First-principles data

vdW-DF3-opt1 gives a (010) slab of yttrium scandium oxide (YScO₄) (space group No. 8) (film thickness 5.3 Å) an E_vac − E_CBM of 1.96 eV.